{"formula": "Mn5In2Al", "sg": "I4/mmm", "xc": "PBEsol", "formation energy [eV per atom]": 0.15}
{"formula": "SnVS2Se2", "sg": "P-3m1", "xc": "LDA", "formation energy [eV per atom]": -0.56}
{"formula": "CaScSn6", "sg": "P4/mmm", "xc": "vdW-DF-C09", "remark": "doubtful: it includes the strain energy of another functional's geometry", "formation energy [eV per atom]": -0.44}
{"formula": "Mg5OSe4", "sg": "Immm", "xc": "r2SCAN", "formation energy [eV per atom]": -1.56}
{"formula": "Ca2MgCu4Ga3", "sg": "P-4m2", "xc": "HSE06", "remark": "doubtful: it includes the strain energy of another functional's geometry", "formation energy [eV per atom]": -0.26}
{"formula": "ordered LiNbSe0.5S2.5", "sg": "Cm", "xc": "r2SCAN", "formation energy [eV per atom]": -1.18}
{"formula": "Ba2BiNbO6", "sg": "I4/m", "xc": "HSE06", "formation energy [eV per atom]": -2.56}
{"formula": "Cd4LaZn", "sg": "Pmma", "xc": "PET-OMAD-S (machine-learned potential)", "formation energy [eV per atom]": -0.20}
{"formula": "ordered Mg0.25Cd0.25Zn0.5O", "sg": "I-42m", "xc": "PBEsol", "formation energy [eV per atom]": -1.64}
{"formula": "UAs2O6", "sg": "P-3m1", "xc": "MACE-MPA-0 (machine-learned potential)", "formation energy [eV per atom]": -1.88}
{"formula": "CoNi2Sb8", "sg": "P-1", "xc": "MACE-MPA-0 (machine-learned potential)", "formation energy [eV per atom]": -0.05}
{"formula": "Bi4Sb2S9", "sg": "Cm", "xc": "rev-vdW-DF2", "formation energy [eV per atom]": -0.43}